Ti on Ga's site in beta-Ga2O3 [C2/m] (charge 0, spin 1/2, on the Ga site with 6 O at a mean 2.00 Å, about Cs symmetry, nucleus: O with 3 Ga at 1.86 to 2.05 Å and 1 Ti at 2.14 Å, 2.14 Å from the atom with the most spin, mean of 2 alike) was studied in PBEsol on HSE06 geometries, where its isotropic ¹⁷O HFCC equals -7.56 MHz, its ¹⁷O anisotropic hfi parameter (A∥ − a)/2 equals -0.99 MHz, its ¹⁷O quadrupole coupling constant equals -2.65 MHz and its net unpaired spin inside the atomic Voronoi polyhedron equals 0.014 electrons.
Within rev-vdW-DF2, the surface reaction CH<sub>3</sub>CHCH<sub>2</sub>_ads → CH<sub>3</sub>CHCH_ads + H_ads on RuAl(110), Al/Ru termination (remark: not checked against measurements) is found to have a reaction energy for separately adsorbed reactants and products of -0.22 eV.
Within r2SCAN ΔSCF on r2SCAN+rVV10 geometries, a C atom (in C12H15HfO; bonded to 3 H and C; one of 2 alike) of the adsorbed product of the step O-Hf(MeCp)2(OMe)* + H2O + H2O → O-Hf(MeCp)2(OH)* + MeOH + H2O (earlier: Hf(MeCp)2Me(OMe) binds at O-H and loses Me as CH4) on α-cristobalite SiO2(101) with 4.9 single silanols per nm² (coverage 0.61 per nm²) (remark: not checked against measurements; the product may have lower forms) is found to have a core-level C 1s binding-energy shift (relative to C bonded to 3 H and C in gaseous Hf(MeCp)2Me(OMe)) of 0.20 eV.
Within ωB97M-V/SMD//B3LYP-D4, the Si-C bond scission of SiF<sub>3</sub>-CH<sub>2</sub>F by water in aqueous solution (cluster model of an as-made or plasma-exposed low-k film) (3 further explicit waters, in pure water, associative path) (remark: this method missed its lab check) is found to have a Gibbs free energy of association of the separated reactants into the reactant complex at 25 °C of 25.3 kJ/mol, a G(TS1) − G(separated reactants) for Si–O bond formation with H transfer at 25 °C of 36.9 kJ/mol, a Gibbs free energy of the intermediate (adduct) relative to the separated reactants at 25 °C of 4.0 kJ/mol, a ΔG of TS2 vs. separated reactants (Si–C cleavage + H transfer, 25 °C) of 130.2 kJ/mol and a free energy of the product complex with respect to the isolated reactants at 25 °C of -97.4 kJ/mol.
Within TASK, As on Ga's site near the interface of Al2O3 on As-terminated In0.5Ga0.5As(001) (5.5 Å into the In0.5Ga0.5As from interface 1, the upper As-terminated (001) face of In0.5Ga0.5As against Al2O3) (remark: one site in one model; the same calculation in HSE06 missed its lab check) is found to have a +1/0 trap level above the In<sub>0.5</sub>Ga<sub>0.5</sub>As valence band edge of 0.14 eV.
Within DFT-r2SCAN, Al substituting for Ru at the RuAl(110)/N-terminated TiN(111) coincidence interface (substituting for Ru 0.6 Å from the interface plane, one antisite atom per 1.64 nm², matched at 13:21 surface cells, rotated by 11.3°, TiN strained by 1.7% and -1.2%) (remark: not checked against measurements; an idealized interface, with no sites tried inside the TiN) is found to have a solute binding energy relative to a substitutional site in bulk RuAl, negative if bound of -1.03 eV.
A vacancy of Si next to interstitial O in 4H-SiC [P63mc] (on the quasi-cubic site of Si, net spin 1 μB at charge -1 and 0 μB at charge -2, in a metastable form at charge -1) was studied in HISS (remark: the same atoms are lower as another defect; such values missed their lab check), where its vertical luminescence energy for conduction-band electron capture, initial defect charge -1 equals 0.20 eV, its vertical photoionization energy for electron emission from charge state -2 equals 1.19 eV, its classical (Franck-Condon) emission energy for radiative hole capture at charge -2 equals 2.49 eV and its E<sub>abs</sub> for hole photoemission to the valence band from q = -1 (vertical) equals 3.48 eV.
Within G0W0@ωB97X-D3(BJ)//ωB97X-D3(BJ), gaseous AlCl(OiPr) (name: chloro(isopropoxo)aluminium) (remark: not checked against measurements) is found to have a binding energy of the occupied level numbered 13 from the HOMO, degenerate sets counted once of 22.6 eV, a binding energy of the occupied level numbered 14 from the HOMO, degenerate sets counted once of 24.7 eV, a binding energy of the occupied level numbered 15 from the HOMO, degenerate sets counted once of 24.7 eV and a binding energy of the occupied level numbered 16 from the HOMO, degenerate sets counted once of 30.6 eV.
Within ωB97X-D3(BJ), the transition state of the gas-phase protolysis Rh(CH2CHCH2)3 + CH3C(O)OH → Rh(CH2CHCH2)2(CH3C(O)O) + CH3CHCH2 (singlet path) is found to have an imaginary frequency magnitude of 1363 1/cm and a Hirshfeld charge of the first reactant fragment of 0.12 e.
I-doped SnO<sub>2</sub> (P42/mnm, 1.04% of O sites substituted, 5.7×10²⁰ cm⁻³) (periodic array of neutral dopants, at the undoped r2SCAN lattice, site symmetry m, no spin-orbit coupling) was studied in TASK on r2SCAN geometries (remark: not checked against measurements; another form is close in energy, and other methods may prefer it), where its calculated centroid of the I p-derived gap state above the VBM equals 0.28 eV, its calculated I p in-gap band minimum above the valence-band edge equals 0.27 eV, its calculated upper edge of the I p gap level relative to the VBM equals 0.30 eV, its electron filling of the iodine p level in the bandgap equals 100 % and its percentage of the I p defect level within the gap projected onto I equals 34 %.
Within LAK on r2SCAN geometries, an O atom (bonded to 4 Zn; 3.46 Å from the defect) at interstitial H (charge -1; as a hydroxyl; nearest metals Zn at 2.5 Å, Zn at 2.5 Å, Zn at 2.6 Å, Zn at 2.7 Å and In at 2.9 Å) in amorphous In-Zn oxide (In:Zn = 1:5) (remark: such values missed their lab check; a learned potential made the glass; it may ionize in a larger cell; metals trap two of the electrons, and in HSE06 such forms are almost never as stable as charge +1; includes a lasting rearrangement of the glass) is found to have a C_Q (e²qQ/h) of ¹⁷O of -0.72 MHz.
Within r2SCAN ΔSCF on r2SCAN+rVV10 geometries, a C atom (bonded to 2 C and Si, and to Mo of the surface) of intact adsorbed SiPh(OMe)3 on bare Mo(110) (coverage 0.65 per nm²) (remark: its lab check passed, but had no case like this) is found to have a C 1s binding energy (referenced to the Fermi level, calibrated to one measured line) of 283.98 eV.
A pair made of an In substitutional and Ni at an interstitial site in Si (net spin 1 μB at charge 0 and 0 μB at charge -1, in a metastable form at charge -1) was studied in DFT-HSE06 (remark: such values missed their lab check), where its spectral width of the emission at T = 0 K (e⁻ capture, initial q = 0) equals 0.10 eV and its photoluminescence linewidth at 0 K for recombination of a valence-band hole with the defect in charge state -1 equals 0.10 eV.
Within DFT-r2SCAN, an O atom (bonded to 3 In; to 4 In without the defect; 3.60 Å from the defect) at an O vacancy with one H 4.2 Å away (charge -1; as H on metal; the missing O was bonded to 2 In and 1 Zn; the metals nearest to the vacant site are In at 1.6 Å, In at 1.8 Å, Zn at 2.2 Å, Zn at 2.6 Å and In at 3.4 Å) in amorphous InGaZnO4 of low density (5.24 g/cm³) (remark: not checked against measurements; a learned potential made the glass; metals trap two of the electrons, and in HSE06 such forms are almost never as stable as charge +1; without the cell's charged background, about 0.2 eV higher per unit of positive charge; with the core hole its sign may differ) is found to have an initial-state O 1s core-level shift (CLS) from the mean O binding energy in the defect-free film of -0.61 eV and an initial-state O 1s core-level binding energy shift relative to the same atom in the defect-free structure of -0.34 eV.
Within optB86b-vdW on r2SCAN geometries, La diffusion by exchange with a vacancy in RuSi [Pm-3m, No. 221] (on Si's site, paired with a vacancy of Si) (remark: the same calculation in r2SCAN missed its lab check) is found to have an activation energy of diffusion at a fixed vacancy concentration of 1.29 eV.
Within PBEsol on rescaled r2SCAN geometries, a free-standing 0.98 nm diameter [001] nanowire of Ta2Si [I4/mcm] (24 atoms per repeat, as Ta16Si8) (remark: this method missed its lab check on elements' work functions; partly reconstructed from the ideal cut) is found to have a workfunction ϕ of 3.94 eV.
Within r2SCAN molecular dynamics, the recoil ejection of CuBr from the surface of (111)-oriented copper with 4.6 × 10¹⁴ bromine atoms/cm² added to its bare surface (kick along the outward normal to the group CuBr as a whole with ligands that it shared with its neighbours, which has 9 Cu-Cu and 2 Br-Cu bonds to the surface and whose Cu lies 2.02 Å below the highest atom, 0.66 nm² cell at 0 K, one trajectory after a recoil of 5.127 eV) is found to have a z(234.66 fs) − z(0) for CuBr of 3.52 Å and a z(342.28 fs) − z(0) for CuBr of 4.01 Å.
interstitial O near the SiO<sub>2</sub>/Si(110) interface (5.7 Å into the amorphous SiO2 from interface 2, bonded to 1 H + 1 O at charge 0, bonded to 1 H + 1 Si at charge -2) was studied in DFT-HSE06 (remark: one site in one model; a metastable level; the defect moves or rebonds away from this site; not converged with the cell's size; this method missed its lab check), where its (-1/-2) charge transition level above the Si VBM equals 0.23 eV, its E<sub>C</sub> − E<sub>t</sub> (-1/-2, Si) equals 0.90 eV, its (-1/-2) charge transition level above the VBM of amorphous SiO<sub>2</sub> equals 3.82 eV and its E<sub>C</sub> − E<sub>t</sub> (-1/-2, a-SiO<sub>2</sub>) equals 3.65 eV.
one Sr atom on free-standing monolayer 1H-MoSe2 with two neighbouring empty Se columns (at the transition state for passing through) was studied in r2SCAN+rVV10, where its perpendicular distance from the mid-plane of the sheet equals 0.61 Å, its Bader charge of Sr equals 1.41 e, its Hirshfeld magnetic moment of Sr equals 0.11 μ_B, its M<sub>tot</sub> equals 2 μ_B, its shortest Sr–Mo interatomic distance equals 2.97 Å and its shortest Sr–Se interatomic distance equals 3.07 Å.
OH/IrO<sub>2</sub>(110), clean surface (coverage 0.83 per nm², intact) was studied in r2SCAN+rVV10 (remark: the program warned about an electronic state; the thin slab distorts), where its shortest O(adsorbate)-Ir(surface) bond length equals 1.92 Å, its closest H···O hydrogen-bonding contact from adsorbate O-H to the acceptor O equals 2.26 Å and its largest O-H bond length change upon adsorption equals -0.001 Å.
the aqueous cleavage of the Zr-O bond of Zr(OH)3-OZr(OH)3 (a cluster model of ZrO2) by two HF (3 further explicit waters, etchant at 1 mol/L, its parts already together, a path on which the metal first binds the new group) was studied in ωB97M-V/SMD//B3LYP-D4 (remark: this method missed its lab check; includes the metal's uptake of water; the metal may hold too few waters; forms with a further bridge, which can be much lower, were left out), where its E<sub>el</sub>(TS1, Zr-F formation) − E<sub>el</sub>(separated reactants) equals -145.0 kJ/mol, its relative electronic energy of intermediate 2 with the bond uncleaved and a new ligand other than water at the metal center (separated reactants = 0) equals -219.7 kJ/mol, its electronic energy change from the separated reactants to the third transition state, in which a new Zr–F bond is formed equals -197.3 kJ/mol and its relative electronic energy of the third intermediate, uncleaved bond and a newly bound group other than H2O on the metal, referenced to the infinitely separated reactants equals -268.5 kJ/mol.
Within DFT-HSE06, a Hf atom (bonded to 5 O at 1.91 to 2.17 Å; 2.5 Å from the defect's centre; at the SiO2/HfO2 interface nearest the channel's upper face) at an O vacancy (charge 0; 0.9 Å into the amorphous SiO2 from the SiO2/HfO2 interface nearest the channel's upper face) in a stack of HfO<sub>2</sub>/SiO<sub>2</sub>/Si(001) (remark: one small model of the interface; includes a wider rearrangement of the stack; its carriers may lie in a trap of the stack's own; atoms move off their sites; a lower structure may be missing) is found to have a ground-state IAO charge of Hf of 1.61 e.
An Ir substitutional on Al in sapphire (Al<sub>2</sub>O<sub>3</sub>) (charge -1, spin 1/2, about C1 symmetry, nucleus: Ir with 6 O at 2.04 to 2.27 Å, part of the defect and with the most spin) was studied in r2SCAN on HSE06 geometries (remark: transition-metal guests' couplings missed their lab check; the orbital term is left out, and may be large; the isotropic part lacks core polarization; in a test radical the isotropic part was over 25% off the all-electron value), where its anisotropic ¹⁹³Ir hyperfine constant b (A∥ = a + 2b) equals 19.2 MHz.
An Ir substitutional on Sc in ordered Sc<sub>0.125</sub>Al<sub>0.875</sub>N [Cm, No. 8] (an ordered alloy) was studied in DD-RSH-CAM (remark: spin-orbit coupling matters here, and is left out; less sure for a partly filled d or f shell), where its transition level ε(-1/-2) measured from the VBM equals 5.01 eV and its transition level ε(-1/-2) measured down from the CBM equals 1.00 eV.
An In atom (bonded to 4 O at 2.01 to 2.15 Å) in amorphous indium zinc oxide with an atomic In:Zn ratio of 5:1 (defect-free, quenched sample 3) was studied in r2SCAN with semicore states (remark: such values missed their lab check, which had only other elements; a learned potential made the glass), where its indium-115 quadrupolar coupling C_Q equals -407 MHz.
Within B3LYP-D4/C-PCM, the intermediate in the aqueous cleavage of the Ge-O bond of Ge(SiH3)3-OH (a cluster model of SiGe) by acid hydrolysis with H3O⁺ (3 further explicit waters, etchant at 1 mol/L, associative path; at this point: adduct) (remark: a structure keeps a stray imaginary mode) is found to have a Ge-O bond distance (bond to the leaving group) of 2.492 Å.
Within r2SCAN+rVV10, the etch step (*N)(*O)2Si(NH2) + HF(g) → (*N)(*O)2SiF + NH3(g) (HF replacing NH2, with a neighbouring group of the surface as the proton's relay) on non-crystalline Si<sub>2</sub>N<sub>2</sub>O with functional groups at areal densities of 1.7 nm⁻² (NH<sub>2</sub>), 3.4 nm⁻² (OH) and 3.4 nm⁻² (NH) (at the Si that starts bonded to O at 1.63, O at 1.64, N at 1.71 and N at 1.72 Å, whose 1.71 Å bond breaks, 1.18 nm² cell) (remark: its edge-sharing tetrahedra may be unusually reactive; one patch of a glass that a learned potential made; one site of one small amorphous model; the surface is metastable, as it has a lower form) is found to have a highest occupied orbital energy ε<sub>HOMO</sub> of the slab relative to E<sub>vac</sub> (post-step, any volatile product removed) of -5.71 eV, a lowest unoccupied orbital energy ε<sub>LUMO</sub> of the slab relative to E<sub>vac</sub> (post-step, any volatile product removed) of -1.22 eV and a post-reaction outward dipole of the simulation cell minus that of the pre-reaction surface (any gas-phase product excluded) of -0.08 e Å.
A surface Hf atom (bonded to 6 O, and to O of the adsorbate; 1.1 Å below the adsorbate-free surface's top heavy atom) beside intact adsorbed RuO4 on hydroxylated monoclinic HfO2(001), with 7.6 bridging OH per nm² (coverage 0.95 per nm²) was studied in HSE06 ΔSCF on r2SCAN+rVV10 geometries (remark: its lab check passed, but had no case like this; its calibration, in a metal, may not carry over; less sure for a transition metal in a compound), where its binding energy E<sub>b</sub> of the hafnium 4f7/2 level with respect to the vacuum level of the surface without adsorbates (calibrated to one measured line) equals 21.53 eV.
Within LAK on r2SCAN geometries, an In atom (with a share of the trapped electrons; neighbours O at 2.07, 2.08 and 2.32 Å; nearest metal In at 2.79 Å; 3.04 Å from the defect) at interstitial H (charge -1; as a hydroxyl; nearest metals Zn at 2.3 Å, Zn at 2.4 Å, In at 2.8 Å, Zn at 3.0 Å and In at 3.0 Å) in amorphous In-Zn oxide (In:Zn = 1:2) (remark: such values missed their lab check, which had only other elements; a learned potential made the glass; it may ionize in a larger cell; metals trap two of the electrons, and in HSE06 such forms are almost never as stable as charge +1) is found to have an indium-115 quadrupolar coupling C_Q of 371 MHz and a η<sub>Q</sub> of 0.33.
a Pca2_1 Hf<sub>0.5</sub>Zr<sub>0.5</sub>O<sub>2</sub> (010) slab in vacuum (6 cation layers) (polar axis c, Hf and Zr in alternate planes, 2×1 cell, bare, doped with 2 Gd for Hf and 1 O vacancy per 53 Å² cell, dopants in the middle layers) was studied in r2SCAN+rVV10 (remark: not checked against measurements; the doped film is only metastable; includes a rearrangement of a face), where its energy to dissolve cubic bixbyite Gd<sub>2</sub>O<sub>3</sub> in the host and precipitate monoclinic HfO<sub>2</sub> equals -0.174 eV per Gd and its magnitude of the dopant-induced change in the vacuum potential step across the slab equals 0.10 eV.
Within DD-PBE0 on HSE06 geometries, F on O's site next to La on Hf's site in HfZrO4 [Pc] (polar orthorhombic phase, Hf and Zr in alternate (001) planes, charge -1, spin 1/2, on the O site with 1 Hf and 2 Zr at a mean 2.11 Å, about C1 symmetry, nucleus: Zr with 7 O at 2.07 to 2.21 Å, 3.31 Å from the atom with the most spin) (remark: not checked against measurements) is found to have an e²qQ/h (⁹¹Zr) of 12.5 MHz.
Within PBE0-D3(BJ)//ωB97X-D3(BJ), the gas-phase dissociative electron attachment e⁻ + Zr(NMe2)3(O2CH) → Zr(NMe2)2(O2CH)⁻ + NMe2 (remark: not checked against measurements) is found to have a 0 K thermochemical threshold energy of 3.51 eV.